Computed values

Formula & Space group & Theory & Result \\
\hline
orthorhombic Rh$_6$ZnAl$_5$ & Cmmm & r2SCAN meta-GGA & ρλ along the worst axis 24.8 ×10⁻¹⁶ Ω m² \\
orthorhombic Hf$_3$TaNi$_2$ & Fmm2 & r2SCAN meta-GGA & colour parameter L* 82; a* coordinate in CIELAB color space 0.00; CIELAB b* 6; CIELAB chroma C* 6 \\
SrMg4In15 & P4/mmm & r2SCAN meta-GGA & g(E$_F$) 0.39 per eV per atom \\
orthorhombic Na$_2$YbMoO$_4$(PO$_4$) & Ibca & r2SCAN meta-GGA & computed VBM–CBM gap 1.04 eV \\